DFT results

Within r2SCAN, an O vacancy with added 2 H near the interface of amorphous SiO2 on amorphous InGaZnO4 (5.6 Å into the amorphous SiO2 from interface 1) (remark: one site in one model; the passivant doesn't stay bonded at the defect; binding against interstitial H probably comes from the glass's unlike sites, not an attraction; includes a wider rearrangement of the stack; an unsure charge correction; not checked against measurements) is found to have a binding energy of 2 H atoms relative to separate interstitials 4.1 Å into amorphous SiO2 (positive if bound), Fermi level in the middle of the amorphous InGaZnO4 band gap of 1.44 eV.
the gas-phase dissociation BH3(NCMe)⁻ → BH2(NCMe) + H⁻ (NCMe: acetonitrile) was studied in ωB97M-V//ωB97X-D3(BJ) (remark: not checked against measurements), where its dissociation energy (T = 0 K) equals 2.53 eV.
an isolated pair of neutral Si atoms (lowest electronic state found) was studied in scalar-relativistic r2SCAN, where its E_HOMO at R = 0.9 Å equals -7.22 eV, its E_HOMO at R = 1 Å equals -7.24 eV, its E_HOMO at R = 1.1 Å equals -7.31 eV, its E_HOMO at R = 1.2 Å equals -7.43 eV, its E_HOMO at R = 1.3 Å equals -7.05 eV and its E_HOMO at R = 1.4 Å equals -6.70 eV.
Within LDA, Ruddlesden-Popper-type Ba3Ti2O7 (stress-free, space group Fmm2, the ideal Ruddlesden-Popper cell's axes a ≤ b) (remark: the same calculation in r2SCAN+rVV10 missed its lab check; functionals disagree on how polar it is; the cell is polar, so this may be a frozen ferroelectric's response) is found to have a soft-mode frequency along the a axis of 81 cm^-1, a soft-mode frequency (E ∥ b) of 81 cm^-1, a c-axis soft-mode frequency of 187 cm^-1, a soft-mode fraction of the ionic dielectric tensor component ε_ion,aa of 0.58, a soft-mode fraction of the ionic dielectric constant along b of 0.58 and a soft-mode fraction of the ionic dielectric constant along c of 0.31.
Within ωB97X-D3(BJ), the product complex of the gas-phase ligand exchange Rh(acac)(cod) + AlH3 → RhH(cod) + AlH2(acac) (singlet; acac: acetylacetonate, cod: 1,5-cyclooctadiene) is found to have an entropy with respect to the infinitely separated reactants (298 K, 1 bar) of -153.2 J/(mol K), an internuclear distance R(Rh–Al) of the additional bond between the two reactant fragments of 2.40 Å, a bond order (Mayer) of the additional Rh···Al bonding interaction between the reactants of 0.66, an internuclear distance R(Rh–H) of the additional bond between the two reactant fragments of 1.64 Å, a bond order (Mayer) of the additional Rh···H bonding interaction between the reactants of 0.61 and a Hirshfeld charge of the first reactant fragment of 0.08 e.
Within ωB97M-V//ωB97X-D3(BJ), the gas-phase oxidative addition Mo(CH2CHCH2)Cp(CO) + H2 → MoH2(CH2CHCH2)Cp(CO) (remark: this method missed its lab check on activation energies) is found to have a relative enthalpy ΔH of the singlet TS in step 2 of 2 at 298 K (separated reactants as zero) of -79.6 kJ/mol.
Within RPBE, a scandium vacancy (V(Sc)) in ScAl (space group Pm-3m) (remark: the same calculation in r2SCAN missed its lab check on diffusion in compounds) is found to have an activation barrier for hopping of 1.32 eV and an activation energy for diffusion (formation + migration), stoichiometric crystal at 300 °C of 1.95 eV.
Within r2SCAN, an interstitial hydrogen atom complexed with a carbon-for-sulfur substitution (H(i)–C(S)) in 2H-WS2 (2H polytype, at the measured lattice, charge -1, C3v symmetry, local vibrational mode: the 3rd highest of 4) is found to have a H→D isotope shift of the defect's harmonic vibrational frequency of -24.2 cm^-1, a ratio of harmonic wavenumbers before and after replacing the H atom in the defect with deuterium of 1.038 and a Δω_harm (¹²C→¹³C at defect C) of -22.5 cm^-1.
The reaction Ru(CO)3(dmbd·H)* + H2 → RuH(CO)3(dmbd·H)* + H* (with that H on an atom that held the fragment) on amorphous Ta2O5 with 4.7 OH per nm², carrying the product of O-H* + Ru(dmbd)(CO)3 → O-Ru(CO)3(dmbd·H)* (1.27 nm² cell) was studied in ωB97M-V//r2SCAN+rVV10 (remark: not checked against measurements; one patch of a glass that a learned potential made; the precursor's own reaction is doubtful; the saddle may be that of another motion; the slab has a lower form), where its activation barrier from the adsorbed state equals 0.87 eV and its TS energy relative to separated reactants equals 0.74 eV.
the gas-phase reaction [ZnH(OtBu)]2 → 2 ZnH(OtBu) was studied in r2SCAN-D4//PBE0-D3(BJ) (remark: not checked against measurements), where its dissociation enthalpy (T = 298 K) equals 168.1 kJ/mol.
Within rev-vdW-DF2, the band of the Si-O stretch of OH bonded to In and Si (mixed with the motion of the slab's own bonds; one mode per cell) at the reacting site after the step O-H* + InMe3 → O-InMe2* + CH4 on hydroxylated α-cristobalite SiO2(101) (single silanols, 4.9 OH/nm²) (1.6 nm² cell) (remark: the product may have lower forms) is found to have an average bond length for the stretching mode of 1.672 Å.
Within r2SCAN+rVV10, TiCl4 adsorbed on 4H-SiC(0001), with one H on each top Si atom (coverage 1.02 per nm², intact) (remark: not checked against measurements) is found to have an adsorption energy, negative when adsorption is favourable of -0.30 eV.